* NiPdPtFe in #47: RPBE density of states within about 0.2 eV of the Fermi energy 0.812 states/eV per atom, ⟨v$_F$⟩ 3.288 10⁵ m/s, spin polarization near the Fermi level -54.03 %, largest on-site spin moment 3.121 Bohr magnetons
* Y$_2$AsTe$_2$S in #164: DFT (PBE) density of states within about 0.2 eV of the Fermi energy 0.815 states/eV per atom
* In2GaP2Bi in P3m1: MS2 density of states within about 0.2 eV of the Fermi energy 0.029 states/eV per atom
* Ti$_2$NF$_2$Cl in #47, uniaxial strain ε = -3% along [010]: DFT (PBE) density of states within about 0.2 eV of the Fermi energy 0.455 states/eV per atom
* Ru$_3$Ta in #221: DFT-LDA density of states within about 0.2 eV of the Fermi energy 1.058 states/eV per atom, ⟨v$_F$⟩ 5.058 10⁵ m/s
* NbZrSrBaO$_6$ in #216: DFT (PBEsol) density of states within about 0.2 eV of the Fermi energy 0.203 states/eV per atom
* Nb$_3$HfN$_4$ in #25, -0.75% equibiaxial strain in (010): DFT-LDA density of states within about 0.2 eV of the Fermi energy 0.358 states/eV per atom
* Mn2FeNi5 in Pmmm: DFT (PBEsol) density of states within about 0.2 eV of the Fermi energy 1.101 states/eV per atom, spin polarization near the Fermi level 22.24 %, largest on-site spin moment 2.830 Bohr magnetons
* AlVCSi in #160: DFT (PBE) density of states within about 0.2 eV of the Fermi energy 0.408 states/eV per atom, ⟨v$_F$⟩ 4.066 10⁵ m/s
* Hf$_2$AlInO$_6$ in #123: WC density of states within about 0.2 eV of the Fermi energy 0.065 states/eV per atom
* cubic BaPbO3 in Pm-3m: DFT (PBE) (remark: doubtful) density of states within about 0.2 eV of the Fermi energy 0.115 states/eV per atom
* NbFeCo3Cu3 in P-4m2, -2.4% uniaxial strain along [001]: DFT (PBEsol) density of states within about 0.2 eV of the Fermi energy 0.598 states/eV per atom, spin polarization near the Fermi level -68.23 %, largest on-site spin moment 2.804 Bohr magnetons, total energy per atom referenced to zero strain 3.346 meV per atom, tension-positive uniaxial stress -3.603 GPa